Computed values

Mg4ScZn5 [P4/mmm, tetragonal], (110) surface, 6.9 Å thick layer; HSE; theoretical band gap 0.00 eV
Ba3FeTa2O9 [P-3m1, trigonal]; r²SCAN (remark: doubtful: the run may have ended in a false, metastable or unconverged electronic or spin state); density of states within about 0.4 eV of the Fermi level 0.172 states/eV per atom; spin polarisation near the Fermi level -99.94 %
GaAlPSb [P3m1], neutral Sb-on-P antisite (site 1 of 3), 48-atom cell, from the pure elements; GGA-PBEsol; formation energy 0.54 eV
Ag2S [Cmcm], Cu substituting for Ag (6-fold site), 1 in 16; r²SCAN; lattice constant a 4.753 Å; lattice constant b 6.989 Å; lattice constant c 7.312 Å; mean distance from the doped site to its 2 nearest neighbours 2.161 Å; change in volume per atom -1.054 %
Mg3YPd4 [P4/mmm]; GGA-PBEsol; density of states within about 0.4 eV of the Fermi level 0.389 states/eV per atom
LiZrPdIn [F-43m, cubic], neutral Zr antisite on the Pd site (Zr(Pd)), calculated in a cell of 32 atoms; mBEEF (remark: doubtful: the moment doesn't fit the electron count, so bands are partly filled on this k-mesh); theoretical gap between filled and empty levels 0.000 eV
α-pentatantalum trisilicide, Pb substituting for Si (Pb(Si)) (9-fold site), x_Pb = 16.7%; HSE; density of states within about 0.4 eV of the Fermi level 0.317 states/eV per atom
LaAu2ZnGa2 [P-3m1]; HSE (remark: doubtful: it includes the strain energy of another functional's geometry); formation energy -0.58 eV per atom